crystal; space group; system; theory; remark; result
CaRuO4; I41/amd; Mg substitutional on Ca, 1 out of 6; DFT (r2SCAN); -; "net spin magnetisation per cell 0.000 μB; maximum site-projected spin moment 0.895 μB"
BaZnCl4; Pbcn; neutral vacant Cl site (site 1 of 2), cell size N_atoms = 24; SOGGA; -; "net spin magnetisation per cell 1.001 μB; maximum site-projected spin moment 0.244 μB"
Rb5NaO2Te; P4/mmm; Cl substitutional on Te, 1 out of 4; MS0; doubtful: the moment doesn't fit the electron count, so bands are partly filled on this k-mesh; "net spin magnetisation per cell 0.750 μB; maximum site-projected spin moment 0.010 μB"
FeSi-type RuSi; P213; Ir substituting for Ru, 25% Ir; DFT-LDA; doubtful; "net spin magnetisation per cell 0.000 μB; maximum site-projected spin moment 0.000 μB"
alpha-Ga2O3; R-3c; Cu substituting for Ga, 1 in 16; DFT (PBEsol); -; "net spin magnetisation per cell 2 μB; maximum site-projected spin moment 0.924 μB"
RbAgI2; I-4m2; neutral native Ag interstitial, cell size N_atoms = 36; hybrid DFT (HSE06); doubtful; net spin magnetisation per cell 1 μB
cubic strontium titanate; Pm-3m; Hf substitutional on Sr, 1 out of 8; BEEF-vdW; doubtful: the moment doesn't fit the electron count, so bands are partly filled on this k-mesh; "net spin magnetisation per cell 0.665 μB; maximum site-projected spin moment 0.074 μB"
Ba3Cr2S6; R-3c; neutral Cr vacancy (site 2 of 2), 44-atom cell; DFT (r2SCAN); not the ground state; "net spin magnetisation per cell 18 μB; maximum site-projected spin moment 2.878 μB"
zinc indium selenide; -; Li substitutional on Zn in a sheet, 1 out of 4; DFT (r2SCAN); doubtful: the moment doesn't fit the electron count, so bands are partly filled on this k-mesh; "net spin magnetisation per cell 0.592 μB; maximum site-projected spin moment 0.110 μB"
Cs2SeS2; Cmc21; Cl substitutional on S, 1 out of 12; PBEsol+D3(BJ); -; "net spin magnetisation per cell 1 μB; maximum site-projected spin moment 0.392 μB"
scandium aluminate perovskite; -; Mn substitutional on Sc, 1 out of 8; DFT (r2SCAN); -; "net spin magnetisation per cell 4 μB; maximum site-projected spin moment 3.497 μB"
ScSbO4; C2/c; neutral vacant Sb site, cell size N_atoms = 24; DFT (r2SCAN); -; "net spin magnetisation per cell 5 μB; maximum site-projected spin moment 1.222 μB"
Cs2LiCrI6; P-3m1; Te substitutional on I, 1 out of 18; DFT (r2SCAN); -; "net spin magnetisation per cell 10 μB; maximum site-projected spin moment 3.200 μB"
RbFeS2; C2/m; Te substitutional on S (2-fold site), 1 out of 20; DFT (PBEsol); -; "net spin magnetisation per cell 0.000 μB; maximum site-projected spin moment 2.481 μB"
Y2Cu2Te; P-6m2; Mn substitutional on Cu (site 2 of 2), x_Mn = 5.56%; HISS; doubtful; net spin magnetisation per cell 7.531 μB
Sr2Au2PAs; P-6m2; neutral vacant Au site (next to 3 As), cell size N_atoms = 24; DFT (r2SCAN); doubtful; "net spin magnetisation per cell 0.257 μB; maximum site-projected spin moment 0.029 μB"
LaCuO3; Ama2; Zr substitutional on La, 1 out of 8; BEEF-vdW; -; "net spin magnetisation per cell 0.999 μB; maximum site-projected spin moment 0.160 μB"
Mg3MoO6; R3; Au substituting for Mg (site 2 of 3), 8.33% Au; DFT (r2SCAN); -; "net spin magnetisation per cell 1 μB; maximum site-projected spin moment 0.462 μB"
stannite-type copper cadmium tin selenide; -; Ni substitutional on Cu, 1 out of 8; DFT (PBEsol); doubtful; "net spin magnetisation per cell 0.333 μB; maximum site-projected spin moment 0.238 μB"
scheelite-type yttrium orthovanadate; -; Pt substitutional on vanadium, 1 out of 4; DFT (r2SCAN); -; "net spin magnetisation per cell 0.997 μB; maximum site-projected spin moment 0.397 μB"
potassium μ-oxo-bis(pentachlororuthenate(IV)); I4/mmm; Ca substitutional on K (12-fold site), x_Ca = 12.5%; HISS; -; "net spin magnetisation per cell 1 μB; maximum site-projected spin moment 1.160 μB"
nickel; -; Nb at a substitutional site, 1 out of 27; r²SCAN+rVV10; doubtful; net spin magnetisation per cell 16.77 μB
gallium fluoride; Cmcm; neutral vacant F site (site 4 of 4), cell size N_atoms = 24; DFT (r2SCAN); -; "net spin magnetisation per cell 1 μB; maximum site-projected spin moment 0.162 μB"
zinc blende gallium nitride; F-43m; Br substitutional on N, 1 out of 16; DFT (r2SCAN); doubtful: the moment doesn't fit the electron count, so bands are partly filled on this k-mesh; "net spin magnetisation per cell 0.518 μB; maximum site-projected spin moment 0.016 μB"